With LAK on r2SCAN geometries, we obtain for a Ga atom (neighbours O at 1.81, 1.84, 1.86 and 1.89 Å; nearest metal Zn at 2.83 Å; 3.3 Å from the defect) at interstitial H (charge 0; as H on metal; nearest metals Zn at 1.6 Å, Zn at 1.7 Å, Zn at 2.6 Å, Zn at 2.7 Å and Ga at 3.3 Å) in gallium zinc oxide (amorphous, 1 Ga per 5 Zn) (remark: a learned potential made the glass; the structure isn't a minimum in HSE06; this form is never the stable one in HSE06) a N_s↑ − N_s↓ in the atom's PAW sphere of -0.001 electrons, an on-site p spin magnetisation within the PAW radius of -0.001 electrons and a d spin density integrated over the atom's PAW sphere of 0.001 electrons.
With HSE06 on r2SCAN geometries, we obtain for a Ga atom (neighbours O at 1.82, 1.91 and 1.92 Å; nearest metal Ga at 2.84 Å; 2.06 Å from the defect) with the most spin in its sphere at interstitial H (charge 0; as a hydroxyl; nearest metals Ga at 2.1 Å, Ga at 2.4 Å, Ga at 2.6 Å, Ga at 2.9 Å and Ga at 3.4 Å) in amorphous form of Ga₂O₃ (remark: a learned potential made the glass; this form is never the stable one in HSE06) a N_s↑ − N_s↓ in the atom's PAW sphere of 0.150 electrons, an on-site p spin magnetisation within the PAW radius of 0.131 electrons and a d spin density integrated over the atom's PAW sphere of 0.018 electrons.